Relaxed structures from a DFT study of Pt on Ge's site at the 90° Shockley partial in Ge (Fd-3m)

They can include metastable forms and reference structures, such as a clean host or a free molecule. Learned potentials proposed many of the starting structures, and made any amorphous part.

The defect in the dipole's cell (Ge575Pt), relaxed in r2SCAN:
576
Lattice="19.6782 -19.7375 0.0104 21.9969 19.7375 -0.0297 0 0 16.0607" pbc="T T T"
Ge 20.503 -16.856 0.008
Ge 22.784 -16.017 0.01
Ge 15.731 -13.565 0.006
Ge 22.694 -13.558 0.009
Ge 18.051 -12.737 0.01
Ge 24.974 -12.69 0.01
Ge 18.022 -10.271 0.006
Ge 24.952 -10.248 0.008
Ge 20.344 -9.451 0.008
Ge 20.377 -6.99 0.011
Ge 27.272 -6.988 0.002
Ge 15.732 -6.162 0.001
Ge 22.702 -6.166 0.009
Ge 29.581 -6.19 0.022
Ge 15.833 -3.692 0.004
Ge 22.807 -3.706 0.014
Ge 29.614 -3.744 0.03
Ge 3.828 -2.878 0.008
Ge 18.207 -2.884 0.008
Ge 25.139 -2.882 0.006
Ge 18.52 -0.431 0.018
Ge 1.127 0.414 0.02
Ge 20.854 0.411 0.001
Ge 35.523 2.816 -0.001
Ge 7.669 2.919 -0.005
Ge 21.148 2.863 0.016
Ge 14.354 3.017 0.024
Ge 30.616 3.587 0.036
Ge 23.497 3.69 0.019
Ge 37.824 3.706 -0.011
Ge 16.657 3.76 0.014
Ge 23.607 6.149 0.032
Ge 30.64 6.091 0.005
Ge 16.716 6.196 0.02
Ge 32.991 6.935 -0.019
Ge 12.158 7.036 -0.01
Ge 19.022 6.997 0.015
Ge 25.944 6.974 -0.001
Ge 19.044 9.445 0.017
Ge 12.157 9.457 -0.003
Ge 14.456 10.253 0.036
Ge 21.344 10.272 -0.011
Ge 28.307 10.26 -0.012
Ge 28.286 12.739 -0.023
Ge 16.73 13.503 -0.02
Ge 3.493 -0.414 0.074
Ge 7.947 0.45 0.068
Ge 14.44 12.684 0.057
Ge 31.925 -2.987 0.155
Ge 13.922 0.639 0.28
Ge 32.485 -0.644 0.682
Ge 11.602 0.649 1.307
Ge 34.796 -0.634 1.72
Ge 11.041 3.002 1.845
Ge 12.198 -6.082 1.936
Ge 12.235 -3.576 1.871
Ge 8.715 7.071 1.944
Ge 17.044 -16.856 2.013
Ge 19.338 -16.015 2.017
Ge 19.233 -13.557 2.014
Ge 26.123 -13.523 2.002
Ge 14.499 -12.796 2.012
Ge 21.536 -12.731 2.014
Ge 14.498 -10.299 2.001
Ge 21.504 -10.274 2.012
Ge 28.384 -10.245 1.992
Ge 16.838 -9.464 2.014
Ge 30.7 -9.492 2.017
Ge 9.838 -9.436 2.011
Ge 23.808 -9.438 2.016
Ge 30.69 -7.074 2.014
Ge 16.876 -6.985 2.02
Ge 23.837 -6.987 2.017
Ge 9.844 -6.925 2
Ge 19.222 -6.172 2.019
Ge 26.147 -6.166 2.013
Ge 5.034 -3.686 2.022
Ge 19.328 -3.705 2.026
Ge 26.238 -3.711 2.018
Ge 35.228 -3.024 2.007
Ge 21.677 -2.877 2.017
Ge 28.551 -2.908 2.047
Ge 7.356 -2.824 2.036
Ge 14.679 -2.817 1.989
Ge 21.966 -0.422 2.002
Ge 28.806 -0.444 1.965
Ge 17.491 0.422 2.047
Ge 24.339 0.405 1.951
Ge 39.367 0.416 1.973
Ge 4.263 2.889 2.011
Ge 17.717 2.879 2.026
Ge 24.656 2.858 2.014
Ge 34.167 3.53 1.995
Ge 27.049 3.648 1.993
Ge 20.039 3.703 2.026
Ge 6.507 3.772 1.98
Ge 13.27 3.897 2.005
Ge 27.124 6.13 1.996
Ge 34.152 6.052 1.986
Ge 20.144 6.16 2.025
Ge 13.299 6.302 2.02
Ge 29.486 6.922 2.032
Ge 15.609 7.031 2.029
Ge 22.464 6.992 2.031
Ge 29.508 9.427 1.993
Ge 15.615 9.459 2.038
Ge 22.505 9.452 1.996
Ge 17.907 10.278 2.025
Ge 24.822 10.282 1.971
Ge 17.871 12.721 2.005
Ge 24.796 12.75 1.978
Ge 20.156 13.555 1.977
Ge 27.117 13.582 1.986
Ge 20.055 16.005 1.976
Ge 22.333 16.848 1.976
Ge 22.016 19.31 1.992
Ge 32.98 -6.283 2.105
Ge 15.177 -0.386 2.09
Ge 4.668 0.437 2.081
Ge 31.705 2.765 2.113
Ge 32.962 -3.859 2.163
Ge 7.083 -0.353 2.194
Ge 31.102 0.355 2.416
Ge 11.742 -0.355 3.609
Ge 35.757 0.353 3.822
Ge 11.132 -2.763 3.906
Ge 38.172 -0.433 3.923
Ge 27.663 0.388 3.946
Ge 9.887 3.859 3.865
Ge 9.875 6.282 3.928
Ge 20.512 -16.846 4.024
Ge 22.79 -16.005 4.027
Ge 15.724 -13.585 4.014
Ge 22.689 -13.556 4.023
Ge 18.045 -12.751 4.019
Ge 24.977 -12.725 4.019
Ge 11.009 -10.304 4.013
Ge 18.02 -10.285 4.017
Ge 24.941 -10.282 4.019
Ge 20.343 -9.461 4.019
Ge 27.234 -9.463 4.005
Ge 13.336 -9.429 4
Ge 20.378 -6.999 4.021
Ge 27.24 -7.037 4.016
Ge 13.353 -6.923 3.979
Ge 29.55 -6.305 4.018
Ge 22.698 -6.166 4.022
Ge 8.686 -6.052 4.019
Ge 15.715 -6.131 4.025
Ge 29.574 -3.899 4.03
Ge 36.342 -3.776 4.043
Ge 22.803 -3.709 4.021
Ge 15.79 -3.649 4.035
Ge 8.673 -3.53 4.015
Ge 3.802 -2.882 4.019
Ge 18.185 -2.864 4.034
Ge 25.123 -2.877 4.021
Ge 3.476 -0.418 4.029
Ge 25.347 -0.415 4.003
Ge 1.149 0.431 3.999
Ge 20.873 0.417 4.045
Ge 28.155 2.821 4.044
Ge 35.482 2.824 3.976
Ge 14.294 2.909 3.989
Ge 21.163 2.873 4.031
Ge 7.621 3.022 4.014
Ge 16.607 3.712 4.029
Ge 23.511 3.705 4.021
Ge 37.806 3.683 3.982
Ge 16.703 6.166 4.035
Ge 23.619 6.175 4.038
Ge 32.992 6.924 4.007
Ge 19.014 6.982 4.033
Ge 25.964 6.987 4.002
Ge 12.164 7.073 4.025
Ge 19.048 9.434 4.027
Ge 12.171 9.491 4.038
Ge 26.013 9.466 3.967
Ge 21.345 10.28 3.998
Ge 28.349 10.3 3.991
Ge 21.311 12.735 3.985
Ge 28.342 12.797 3.988
Ge 16.729 13.517 4.027
Ge 23.614 13.56 3.984
Ge 23.505 16.017 3.983
Ge 18.903 16.855 3.982
Ge 18.501 -0.411 4.095
Ge 14.035 0.447 4.068
Ge 30.634 6.082 4.079
Ge 14.493 10.244 4.063
Ge 14.458 12.665 4.081
Ge 31.805 -3.005 4.184
Ge 30.602 3.577 4.15
Ge 8.052 0.633 4.296
Ge 31.239 -0.652 4.72
Ge 10.361 0.645 5.341
Ge 28.918 -0.642 5.753
Ge 34.894 -0.454 5.948
Ge 39.347 0.412 5.932
Ge 10.922 2.986 5.873
Ge 17.014 -16.863 6.026
Ge 19.317 -16.028 6.031
Ge 19.221 -13.567 6.031
Ge 26.123 -13.506 6.041
Ge 14.549 -12.743 6.022
Ge 21.526 -12.742 6.032
Ge 14.525 -10.264 6.008
Ge 21.492 -10.285 6.031
Ge 28.39 -10.256 6.007
Ge 23.796 -9.457 6.026
Ge 30.692 -9.46 6.045
Ge 9.845 -9.441 6.021
Ge 16.859 -9.448 6.023
Ge 16.891 -6.979 6.021
Ge 23.819 -7.009 6.029
Ge 9.85 -6.934 6.021
Ge 19.234 -6.169 6.027
Ge 26.124 -6.203 6.023
Ge 12.197 -6.089 6.002
Ge 26.185 -3.766 6.028
Ge 5.021 -3.701 6.014
Ge 19.342 -3.707 6.028
Ge 12.224 -3.586 5.981
Ge 28.488 -3.02 6.011
Ge 21.69 -2.875 6.03
Ge 35.176 -2.923 6.027
Ge 7.322 -2.816 6.011
Ge 21.984 -0.421 6.045
Ge 24.311 0.44 6.035
Ge 4.269 2.906 6.024
Ge 17.706 2.874 6.04
Ge 13.234 3.745 6.005
Ge 20.036 3.703 6.037
Ge 26.997 3.7 6.031
Ge 34.311 3.664 6.022
Ge 6.519 3.798 6.041
Ge 34.225 6.141 6.01
Ge 13.273 6.191 6.017
Ge 20.148 6.166 6.044
Ge 27.089 6.172 6.035
Ge 8.733 7.05 5.961
Ge 15.584 6.99 6.046
Ge 22.522 9.466 5.999
Ge 29.508 9.457 6.006
Ge 24.843 10.275 5.972
Ge 17.887 12.686 6.022
Ge 24.797 12.744 5.988
Ge 20.154 13.576 5.983
Ge 27.114 13.571 5.993
Ge 20.062 16.03 5.992
Ge 22.343 16.868 5.988
Ge 22.037 19.33 5.969
Ge 30.686 -7.039 6.05
Ge 32.986 -6.268 6.093
Ge 32.959 -3.846 6.144
Ge 14.635 -2.814 6.068
Ge 6.806 -0.378 6.125
Ge 4.503 0.441 6.058
Ge 17.32 0.429 6.104
Ge 31.987 2.8 6.138
Ge 24.619 2.905 6.054
Ge 22.47 7.003 6.053
Ge 29.453 6.969 6.053
Ge 15.635 9.429 6.073
Ge 17.957 10.244 6.064
Ge 14.894 -0.346 6.207
Ge 32.616 0.387 6.434
Ge 10.231 -0.384 7.618
Ge 10.856 -2.797 7.911
Ge 27.945 0.348 7.855
Ge 36.041 0.38 7.921
Ge 9.889 3.845 7.914
Ge 20.502 -16.852 8.04
Ge 22.784 -16.015 8.041
Ge 15.732 -13.564 8.038
Ge 22.694 -13.557 8.039
Ge 18.051 -12.737 8.041
Ge 24.973 -12.691 8.039
Ge 11.004 -10.296 8.037
Ge 18.021 -10.27 8.038
Ge 24.95 -10.248 8.037
Ge 13.343 -9.455 8.019
Ge 20.343 -9.45 8.038
Ge 27.252 -9.43 8.013
Ge 13.378 -6.966 7.995
Ge 20.376 -6.988 8.04
Ge 27.273 -6.99 8.03
Ge 15.733 -6.161 8.031
Ge 22.701 -6.164 8.038
Ge 8.623 -6.134 8.024
Ge 36.33 -3.8 8.009
Ge 8.534 -3.658 8.02
Ge 15.833 -3.691 8.034
Ge 22.806 -3.702 8.041
Ge 3.841 -2.857 8.036
Ge 18.207 -2.882 8.036
Ge 25.137 -2.876 8.032
Ge 18.52 -0.429 8.048
Ge 25.52 -0.43 7.967
Ge 38.345 -0.438 7.978
Ge 20.855 0.415 8.031
Ge 28.201 2.818 7.991
Ge 35.523 2.818 8.03
Ge 7.672 2.924 8.024
Ge 37.824 3.707 8.021
Ge 16.664 3.767 8.046
Ge 30.642 6.092 8.041
Ge 9.866 6.266 7.97
Ge 32.993 6.935 8.014
Ge 12.165 7.038 8.017
Ge 25.922 7.005 8.046
Ge 12.168 9.458 8.023
Ge 26.007 9.474 7.987
Ge 28.339 10.277 8.013
Ge 21.336 12.78 7.985
Ge 28.304 12.754 8.005
Ge 16.733 13.503 8.019
Ge 23.636 13.609 7.991
Ge 23.534 16.059 7.993
Ge 18.902 16.83 8.007
Ge 29.581 -6.19 8.052
Ge 29.614 -3.745 8.059
Ge 3.5 -0.399 8.104
Ge 1.129 0.42 8.052
Ge 7.952 0.457 8.097
Ge 21.146 2.87 8.051
Ge 14.359 3.023 8.054
Ge 30.615 3.587 8.068
Ge 23.477 3.749 8.071
Ge 16.736 6.207 8.054
Ge 23.558 6.246 8.123
Ge 19.048 7.012 8.064
Ge 19.167 9.464 8.091
Ge 14.471 10.253 8.064
Ge 21.507 10.34 8.063
Ge 14.444 12.685 8.091
Ge 31.926 -2.986 8.185
Ge 13.925 0.643 8.31
Ge 32.485 -0.643 8.713
Ge 11.604 0.653 9.337
Ge 34.796 -0.634 9.75
Ge 12.229 -3.581 9.902
Ge 11.04 3.004 9.875
Ge 24.737 10.374 9.887
Ge 17.045 -16.854 10.047
Ge 19.338 -16.014 10.05
Ge 19.233 -13.556 10.045
Ge 26.124 -13.523 10.031
Ge 14.501 -12.796 10.044
Ge 21.536 -12.731 10.045
Ge 14.5 -10.299 10.035
Ge 21.504 -10.273 10.042
Ge 28.381 -10.246 10.017
Ge 16.839 -9.464 10.047
Ge 30.696 -9.493 10.037
Ge 9.833 -9.436 10.047
Ge 23.808 -9.438 10.046
Ge 30.689 -7.074 10.043
Ge 23.837 -6.986 10.045
Ge 9.843 -6.926 10.032
Ge 19.221 -6.172 10.05
Ge 26.147 -6.167 10.039
Ge 12.197 -6.085 9.968
Ge 26.238 -3.712 10.042
Ge 35.227 -3.023 10.037
Ge 21.676 -2.878 10.046
Ge 14.672 -2.826 10.019
Ge 21.965 -0.423 10.031
Ge 28.806 -0.447 9.993
Ge 24.335 0.407 9.974
Ge 39.369 0.419 10.009
Ge 4.263 2.89 10.043
Ge 24.65 2.864 10.037
Ge 34.169 3.53 10.026
Ge 27.044 3.655 10.023
Ge 6.508 3.772 10.01
Ge 13.27 3.897 10.035
Ge 27.111 6.139 10.026
Ge 34.155 6.052 10.018
Ge 13.299 6.303 10.049
Ge 8.716 7.07 9.972
Pt 22.544 9.404 10.021
Ge 29.499 9.431 10.029
Ge 17.884 12.715 10.036
Ge 24.834 12.813 9.988
Ge 20.175 13.54 10.015
Ge 27.15 13.62 10.01
Ge 20.062 15.996 10.012
Ge 22.335 16.85 10.008
Ge 22.017 19.312 10.023
Ge 16.875 -6.985 10.051
Ge 32.978 -6.282 10.135
Ge 5.05 -3.658 10.05
Ge 19.327 -3.705 10.056
Ge 28.551 -2.909 10.075
Ge 7.369 -2.807 10.065
Ge 15.165 -0.4 10.12
Ge 4.672 0.44 10.116
Ge 17.476 0.4 10.078
Ge 17.691 2.848 10.059
Ge 31.707 2.764 10.143
Ge 20.007 3.651 10.064
Ge 20.098 6.093 10.077
Ge 29.478 6.925 10.062
Ge 15.61 7.03 10.058
Ge 15.629 9.457 10.063
Ge 17.929 10.269 10.051
Ge 32.961 -3.859 10.193
Ge 7.091 -0.341 10.225
Ge 22.352 7.018 10.185
Ge 31.102 0.354 10.446
Ge 11.734 -0.359 11.639
Ge 11.128 -2.768 11.938
Ge 35.761 0.349 11.853
Ge 9.885 3.858 11.896
Ge 25.906 9.479 11.937
Ge 15.725 -13.584 12.046
Ge 24.977 -12.726 12.049
Ge 11.002 -10.304 12.048
Ge 18.022 -10.284 12.049
Ge 24.942 -10.283 12.048
Ge 27.234 -9.463 12.033
Ge 13.332 -9.43 12.033
Ge 27.238 -7.036 12.045
Ge 13.35 -6.925 12.011
Ge 29.548 -6.306 12.047
Ge 8.668 -3.534 12.047
Ge 3.798 -2.891 12.048
Ge 25.124 -2.882 12.044
Ge 25.348 -0.424 12.023
Ge 38.177 -0.443 11.957
Ge 1.148 0.425 12.033
Ge 27.662 0.385 11.972
Ge 35.485 2.821 12.006
Ge 14.28 2.898 12.021
Ge 7.619 3.023 12.046
Ge 37.807 3.684 12.014
Ge 9.872 6.281 11.957
Ge 32.991 6.923 12.036
Ge 25.929 6.993 12.018
Ge 21.345 10.106 11.984
Ge 28.288 10.296 12.003
Ge 21.337 12.617 11.979
Ge 28.333 12.794 12.016
Ge 23.609 13.535 12
Ge 23.5 15.999 12.012
Ge 18.909 16.841 12.016
Ge 20.511 -16.85 12.057
Ge 22.79 -16.008 12.06
Ge 22.689 -13.557 12.053
Ge 18.046 -12.751 12.05
Ge 20.344 -9.461 12.05
Ge 20.378 -6.999 12.051
Ge 22.699 -6.167 12.051
Ge 8.681 -6.058 12.051
Ge 15.713 -6.134 12.056
Ge 29.573 -3.9 12.059
Ge 36.341 -3.777 12.07
Ge 15.786 -3.654 12.066
Ge 22.803 -3.71 12.05
Ge 18.181 -2.872 12.066
Ge 3.473 -0.425 12.06
Ge 18.494 -0.421 12.126
Ge 14.026 0.437 12.099
Ge 20.868 0.398 12.08
Ge 21.156 2.847 12.064
Ge 28.157 2.817 12.067
Ge 16.591 3.693 12.061
Ge 23.507 3.657 12.06
Ge 16.669 6.144 12.072
Ge 23.607 6.117 12.078
Ge 30.635 6.083 12.104
Ge 18.971 6.954 12.067
Ge 12.16 7.073 12.053
Ge 19.011 9.401 12.07
Ge 12.16 9.492 12.057
Ge 14.476 10.242 12.077
Ge 14.457 12.664 12.108
Ge 16.729 13.517 12.05
Ge 31.803 -3.005 12.214
Ge 30.602 3.577 12.177
Ge 8.05 0.636 12.332
Ge 31.237 -0.652 12.75
Ge 10.357 0.641 13.374
Ge 28.917 -0.643 13.782
Ge 10.916 2.982 13.906
Ge 14.525 -10.264 14.038
Ge 28.388 -10.255 14.037
Ge 9.818 -9.444 14.047
Ge 12.19 -6.093 14.034
Ge 5.014 -3.712 14.046
Ge 12.219 -3.59 14.013
Ge 28.487 -3.021 14.041
Ge 7.315 -2.823 14.042
Ge 34.893 -0.455 13.978
Ge 39.35 0.409 13.961
Ge 13.225 3.739 14.037
Ge 34.225 6.139 14.038
Ge 13.255 6.184 14.049
Ge 27.09 6.167 14.038
Ge 8.731 7.05 13.992
Ge 22.491 9.412 14.046
Ge 29.466 9.454 14.028
Ge 24.803 10.255 14.004
Ge 17.879 12.679 14.041
Ge 24.784 12.724 14.013
Ge 20.173 13.506 13.995
Ge 27.101 13.558 14.023
Ge 20.071 15.982 14.012
Ge 22.342 16.845 14.021
Ge 22.036 19.314 14.001
Ge 17.015 -16.865 14.057
Ge 19.318 -16.028 14.061
Ge 19.222 -13.568 14.062
Ge 26.121 -13.507 14.072
Ge 14.548 -12.743 14.053
Ge 21.527 -12.742 14.063
Ge 21.495 -10.285 14.062
Ge 23.799 -9.457 14.056
Ge 30.689 -9.46 14.073
Ge 16.859 -9.449 14.053
Ge 16.891 -6.98 14.052
Ge 23.819 -7.009 14.06
Ge 30.684 -7.039 14.08
Ge 9.84 -6.938 14.054
Ge 32.984 -6.268 14.12
Ge 19.233 -6.171 14.058
Ge 26.125 -6.203 14.053
Ge 26.184 -3.766 14.057
Ge 19.342 -3.711 14.06
Ge 21.69 -2.883 14.062
Ge 35.175 -2.924 14.054
Ge 14.631 -2.82 14.1
Ge 21.984 -0.432 14.078
Ge 4.498 0.432 14.091
Ge 17.316 0.42 14.135
Ge 24.319 0.407 14.061
Ge 4.269 2.9 14.055
Ge 17.698 2.863 14.07
Ge 24.635 2.857 14.077
Ge 20.03 3.685 14.066
Ge 26.999 3.692 14.051
Ge 34.311 3.662 14.051
Ge 6.518 3.796 14.074
Ge 20.134 6.146 14.067
Ge 15.559 6.981 14.078
Ge 22.466 6.953 14.081
Ge 29.449 6.966 14.073
Ge 15.583 9.42 14.089
Ge 17.882 10.238 14.075
Ge 32.957 -3.846 14.173
Ge 6.801 -0.384 14.155
Ge 14.889 -0.352 14.239
Ge 31.987 2.8 14.166
Ge 32.614 0.386 14.463
Ge 10.227 -0.389 15.651
Ge 10.85 -2.802 15.943
Ge 27.946 0.347 15.884
Ge 36.043 0.375 15.95
Ge 9.885 3.843 15.947
Ge 13.337 -9.455 16.044
Ge 27.255 -9.429 16.047
Ge 13.376 -6.967 16.025
Ge 36.328 -3.8 16.037
Ge 25.523 -0.439 16.004
Ge 38.347 -0.446 16.001
Ge 28.203 2.817 16.017
Ge 9.86 6.264 16.003
Ge 25.974 9.442 16.024
Ge 21.319 12.728 16.028
Ge 23.622 13.56 16.025
Ge 23.523 16.021 16.031
Ge 18.905 16.817 16.022
Ge 10.996 -10.297 16.059
Ge 8.609 -6.144 16.058
Ge 8.527 -3.667 16.051
